First-principles data

| compound | symmetry | case | theory | remark | result |
|---|---|---|---|---|---|
| fcc Ir Σ9 (114)[1-10] symmetrical tilt grain boundary with Mo impurity | - | Ir-site substitution at the site of greatest compression, GB area per solute 1.25 nm² | r2SCAN | this method missed its lab check | segregation energy ΔE_seg from a bulk Ir substitutional site (negative if bound) 0.18 eV |
| bare (111)-oriented copper surface | - | C atom (bonded to 3 H and Cl) of intact adsorbed CH3Cl, at a coverage of 1.14/nm² | PBEsol ΔSCF on r²SCAN+rVV10 geometries | - | C 1s BE (vs. EF, one-point calibration to experiment) 285.66 eV |
| 4H-SiC | P63mc | P on Si's site next to Ti on Si's site, 4H polytype, charge 0, spin 1/2, on the quasi-cubic site of Si and the quasi-cubic site of Si, about C1 symmetry, nucleus: Si with 4 C at 1.85 to 1.91 Å, 3.17 Å from the atom with the most spin | DD-PBE0 on HSE06 geometries | the isotropic part lacks core polarization | ²⁹Si isotropic hyperfine coupling constant -31.1 MHz; anisotropic part b of the silicon-29 hyperfine interaction (where A∥ = a + 2b) -1.18 MHz |
| amorphous oxide of In and Ga in the atomic ratio 1:2 | - | Ga atom (bonded to 5 O; 3.05 Å from the defect) at an O vacancy holding two H (charge +2; as one H on metal and a hydroxyl; the missing O was bonded to 3 Ga; nearest metals Ga at 2.0 Å, Ga at 2.1 Å, Ga at 2.3 Å, Ga at 2.8 Å and Ga at 3.1 Å) | r2SCAN | not checked against measurements; a learned potential made the glass; without the cell's charged background, about 0.2 eV higher per unit of positive charge; with the core hole its sign may differ | initial-state Ga 1s core-level binding energy shift relative to the Ga average in the defect-free film 0.24 eV; initial-state chemical shift of the Ga 1s XPS binding energy from the same atom's defect-free value 0.21 eV |
| Si-O bond breaking by H2O in the water-solvated Si(OH)3-OSi(OH)2F cluster model of SiO2 | - | associative pathway in pure water, 3 extra explicit H2O | PBE0-D3(BJ)/SMD//B3LYP-D4 | this method missed its lab check | complexation free energy at 25 °C (reactant complex minus separated reactants) -8.1 kJ/mol; first transition-state free energy referenced to the reactants at infinite separation (silicon–oxygen bond formation, 25 °C) 50.2 kJ/mol; relative Gibbs energy of intermediate 1 (adduct, 25 °C, separated reactants = 0) 48.7 kJ/mol; G(INT2, adduct) − G(separated reactants) at 25 °C 70.0 kJ/mol; G(product complex) − G(separated reactants) at 25 °C 8.0 kJ/mol |
| reaction NiCp(NO)* → Ni(cyclo[CCHCHCHCH])(NO)* + H* on Al/Ni-terminated NiAl(110) precovered with 2.1 CH3CH(CH2)CH3 per nm² | - | 0.94 nm² surface supercell | harmonic transition-state theory on RPBE//rev-vdW-DF2 | may be too fast, as any rise to the separated fragments isn't counted | 200 °C forward rate constant, log10(k/s⁻¹) -4.8; 300 °C forward rate constant, log10(k/s⁻¹) -1.7; 400 °C forward rate constant, log10(k/s⁻¹) 0.5; log10(reaction probability per collision from the gas) at 300 °C, site blocking by the layer ignored -17.6 |
| polar orthorhombic (Pca21) Hf0.5Zr0.5O2 with Gd on 12.5% of the cation sites and compensating vacancies on 3.12% of the O sites | - | clamped to the polar phase's (111) plane at +2% biaxial strain, in its own lowest orientation, one quasi-random Hf14Zr14Gd4O62 cell | PBEsol | not checked against measurements; the best-oriented polar phase is strongly distorted | min(apc, bpc, cpc) 5.126 angstrom; intermediate-length cell edge in the pseudocubic setting 5.153 angstrom; longest pseudocubic lattice constant 5.279 angstrom |
| ZrC (zirconium carbide) | No. 225 | Si in an interstitial position | r2SCAN | not checked against measurements | E_sol(Si) vs. bulk Si 4.82 eV |
| vapor-phase oxidative addition (OA) step Pt(CH3)2 + H2S → PtH(CH3)2(SH) | - | - | ωB97X-D3(BJ) | a species has a lower, rearranged form; the path may end in a higher isomer of the product | Hirshfeld charge of the platinum atom in the product 0.38 e |
| Ru(0001)-(2×2)-O (hcp hollow, 1/4 ML) | - | band of the skeletal bend at N bonded to two C and two Ru (mixed with the antisymmetric Ru-N stretch of N bonded to two C and two Ru; the lower in wavenumber of 2 such; one mode per cell) at the reacting site after the step SiMe3(NMe2) → SiMe3* + NMe2*, 1.0 nm² supercell | PBEsol | such values missed their lab check in r2SCAN+rVV10; the product may have lower forms | harmonic vibrational frequency 424 1/cm |
| gaseous IrS | - | name: iridium monosulfide | binary-encounter-Bethe (BEB) theory on G0W0 levels//ωB97X-D3(BJ) | not checked against measurements | Maxwellian-averaged ionization rate coefficient at an electron temperature of 2 eV 6.9e-16 m³/s; Maxwellian-averaged ionization rate coefficient at an electron temperature of 3 eV 4.5e-15 m³/s; Maxwellian-averaged ionization rate coefficient at an electron temperature of 5 eV 2.3e-14 m³/s; Maxwellian-averaged ionization rate coefficient at an electron temperature of 10 eV 9.8e-14 m³/s |
| amorphous Al2O3 film with TaN(001) top and bottom electrodes and 4.8 × 10¹⁴ cm⁻² of extra oxygen | - | N atom (bonded to 5 Ta at 2.10 to 2.20 Å; 3.0 Å from the defect's centre; in the electrode's outer plane) at C on O's site (2.1 Å into the amorphous Al2O3 from the electrode's outer plane) in a stack | r2SCAN | one small model of the interface; the stack has a lower, rebuilt form | q_Bader(N) in the ground state -1.75 e |
| hafnon (hafnium silicate) | - | complex of substitutional N on the O site and antisite Si on the Hf sublattice, net charge -1 e | r2SCAN | such values missed their lab check; the frozen core may make Si's shifts 10 to 20% too large | Si 2p initial-state CLS (binding-energy scale, perfect-crystal reference) of one atom at a distance of 0.9 Å from the defect centre 1.60 eV; Si 2p initial-state CLS (binding-energy scale, perfect-crystal reference) of one atom at a distance of 2.5 Å from the defect centre -0.56 eV; Si 2p initial-state CLS (binding-energy scale, perfect-crystal reference) of one atom at a distance of 3.2 Å from the defect centre 0.02 eV; Si 2p initial-state CLS (binding-energy scale, perfect-crystal reference) of one atom at a distance of 3.4 Å from the defect centre -0.88 eV; Si 2p initial-state CLS (binding-energy scale, perfect-crystal reference) of one atom at a distance of 4.7 Å from the defect centre -0.56 eV |
| unimolecular surface reaction Me-amd* → CH3NC(CH3)NCH2* + H* on Co/Si-terminated CoSi2(110) | - | Me-amd: N,N'-dimethylacetamidinate | optB88-vdW//rev-vdW-DF2 | the same calculation in rev-vdW-DF2 missed its lab check | activation barrier relative to the adsorbed reactant 1.04 eV |
| Hf(NMe2)4 adsorbed on GaN(10-10), with one F on each top Ga and one H on each top N | - | coverage 1.01 per nm², reacted: HfC8H25N4 (with H from the surface, on F) | HSE06-D3//r²SCAN+rVV10 | not checked against measurements; other products may be lower | reactive adsorption energy E_ads vs. gas-phase adsorbate (more negative = stronger binding) -2.36 eV |
| hydroxylated (0001) slab of hexagonal La2O3 (OH coverage: 10.0 nm⁻²) | - | Cl atom (in Cl3Ti; bonded to Ti, and to La of the surface; accepting 2 H bonds from O; one of 2 alike) of the adsorbed product of the step O-H* + TiCl4 → O-TiCl3* + HCl, at a coverage of 0.83/nm² | PBEsol ΔSCF on r²SCAN+rVV10 geometries | not checked against measurements; one of several forms of this termination; the surface is metastable, as it has a lower form; the product may have lower forms; a little less sure, as it converged slowly | ΔBE(Cl 2p3/2) vs. Cl bonded to Ti in TiCl4(g) -4.00 eV |
| (0001)-oriented LaF3 surface | - | ligand transfer F* + Zn(CH3)2 → CH3* + ZnF(CH3), which hands CH3 to a top La atom (originally bonded to 9 F), surface unit cell of 1.33 nm² | HSE06-D3(BJ)//r²SCAN+rVV10 | r2SCAN+rVV10 missed its lab check on barriers; a lower path may exist | activation energy from the adsorbed state 1.93 eV; transition-state energy relative to the separated reactants 1.19 eV; reverse activation barrier relative to the adsorbed products 0.33 eV |
| zinc-blende boron phosphide | - | substitutional Ba on the B site | DD-RSH-CAM | not converged with the cell's size; this method missed its lab check | (+1/0) thermodynamic transition level above the valence band edge 0.53 eV; (+1/0) thermodynamic transition level below the conduction band edge 1.43 eV |
| Al–N(CH3)2 bond cleavage in Al(N(CH3)2)(CH3O)* to Al(CH3O)* + N(CH3)2* on the Al-terminated (110) surface of D023-ZrAl3 | - | - | RPBE//rev-vdW-DF2 | this method puts whole depositions too far uphill | ΔE of reaction with adsorbates at infinite separation 0.06 eV |
| oxidation of the Ge–Ge bond in the Ge model cluster GeH(OH)2-GeH3 by aqueous H2SO5 | - | 3 additional explicit waters, 1 M preassociated etchant, alternative (not the lowest) path, multistep oxidation | LC-ωPBE-D3(BJ)/SMD//B3LYP-D4 | this method missed its lab check; ωB97M-V's barriers for Ge and SiGe are far above those from measured etch rates | Gibbs energy of activation at 25 °C taken as the largest increase from the reactants or any preceding minimum 123.3 kJ/mol |
| amorphous In-Ga oxide (In:Ga = 1:5) | - | 12 O atoms (those within 4 Å of the defect) at an O vacancy holding one H (charge +1; as H on metal; the missing O was bonded to 4 Ga; nearest metals Ga at 1.9 Å, Ga at 2.1 Å, Ga at 2.5 Å, Ga at 2.7 Å and Ga at 3.0 Å) | r2SCAN | not checked against measurements; a learned potential made the glass; the structure isn't a minimum in HSE06; includes a lasting rearrangement of the glass; without the cell's charged background, about 0.2 eV higher per unit of positive charge | average initial-state O 1s BE shift vs. the same atoms in the defect-free cell -0.02 eV |
| dissociation of adsorbed Si3H8 into adsorbed SiH3SiH2 and SiH3 on Si-terminated Mo3Si(110) with 5.9 preadsorbed I atoms per nm² | - | 1.35 nm² surface supercell | optB88-vdW//rev-vdW-DF2 | not checked against measurements; it may split as it lands; an adsorbed state may be short-lived | ΔE of reaction with adsorbates at infinite separation 0.88 eV |
| the gas-phase dissociative electron attachment e⁻ + SbH2(OtBu) → SbH(OtBu)⁻ + H | - | - | PBE0-D3(BJ)//ωB97X-D3(BJ) | not checked against measurements | reaction threshold energy from thermochemistry at 0 K 1.40 eV |
| beta-gallium(III) oxide | - | complex of substitutional Fe on the Ga site and substitutional Li on the Ga site, charge -1, spin 2, on the Ga site with 4 O at a mean 1.84 Å and the Ga site with 6 O at a mean 2.00 Å, about C1 symmetry, nucleus: O with 3 Ga at 1.86 to 2.07 Å and 1 Fe at 2.12 Å, 2.12 Å from the atom with the most spin | HSE06 | - | spin-up minus spin-down p occupation in the atom's PAW sphere 0.038 electrons |
| NbAl3 (niobium trialuminide) | No. 139 | D022 structure, uniaxial tension along [001] at a constant hydrostatic pressure of 8 GPa, all other stress components relaxed, stress and strain measured from the hydrostatic state | RPBE | - | σ_true (tension, ε = 1%) 2.86 GPa; σ_true (tension, ε = 2.5%) 6.98 GPa; σ_true (tension, ε = 5%) 13.3 GPa; σ_true (tension, ε = 7.5%) 18.9 GPa; σ_true (tension, ε = 10%) 23.8 GPa; σ_true (tension, ε = 12.5%) 27.7 GPa |
| N dangling bond (backed by two Si) with added H near the interface of Si3N4 on the polar faces of Al0.25Ga0.75N | - | interface 2 between Al0.25Ga0.75N (N face, (000-1)) and amorphous Si3N4, 3.4 Å into the Si3N4 | r2SCAN | one site in one model; a lower structure may be missing; a form with H as a separate proton is probably lower; not checked against measurements | binding energy Eb referenced to an isolated H atom, positive for a bound state, with the defect charge unchanged at 0 4.26 eV; binding energy relative to an isolated H atom (positive if bound) with the Fermi level at the valence band maximum of Al0.25Ga0.75N 4.26 eV |
| (0001) surface of β-Si3N4 covered by 6.0 NH2 and 6.0 NH per nm² | - | reaction N-H* + HfCl4 → N-HfCl3* + HCl (first ligand exchange), surface cell area 1.50 nm² | HSE06-D3(BJ)//r²SCAN+rVV10 | r2SCAN+rVV10 missed its lab check on barriers; a higher saddle may lie on the way; a lower path may exist | activation energy from the adsorbed state 0.89 eV |
| gaseous Pt(MeCp)Me2 | - | name: dimethyl(methylcyclopentadienyl)platinum | binary-encounter-Bethe (BEB) theory on G0W0 levels//ωB97X-D3(BJ) | not checked against measurements | total electron-impact ionization cross section at 50 eV 28.6 Å²; total electron-impact ionization cross section at 70 eV 29.8 Å²; total electron-impact ionization cross section at 100 eV 28.8 Å²; total electron-impact ionization cross section at 200 eV 22.6 Å²; total electron-impact ionization cross section at 500 eV 13.2 Å²; total electron-impact ionization cross section at 1000 eV 7.98 Å² |
| zinc-blende GaAs | F-43m | Pd on Ga's site, charge -1, spin 1, about C3v symmetry, nucleus: As with 4 Ga at 2.44 to 2.45 Å, 6.25 Å from the atom with the most spin, mean of 3 alike | PBEsol on HSE06 geometries | the ground state is unsure; sensitive to the k-mesh; rough, as it's sensitive to the k-mesh | arsenic-75 quadrupolar coupling constant CQ -7.84 MHz |
| an O vacancy with added H near the interface of SiO2 on the polar faces of GaN | - | 5.8 Å into the amorphous SiO2 from interface 1, the Ga face, (0001), of GaN against SiO2 | r2SCAN | one site in one model; the passivant doesn't stay bonded at the defect; the defect moves or rebonds away from this site; the same calculation in HSE06 missed its lab check | energy of the +3/+1 transition level relative to the valence-band edge of GaN 1.35 eV |
| the reaction Si3H8* → SiH3SiHSiH3* + H* on Ni/Si-terminated NiSi(111) precovered with 1.3 iPr-amd per nm² | - | 1.54 nm² cell, iPr-amd: N,N'-diisopropylacetamidinate | optB88-vdW//rev-vdW-DF2 | not checked against measurements; an adsorbed state may be short-lived; only a state on top of the layer, and a chemisorbed one may have been missed; it may split as it lands | ΔE of reaction with adsorbates at infinite separation -1.10 eV |
| single Ta adatom on monolayer h-BN | - | - | PBEsol | the same calculation in r2SCAN+rVV10 missed its lab check on barriers; functionals disagree on its spin | adatom migration barrier for hopping in the most favourable direction 0.293 eV |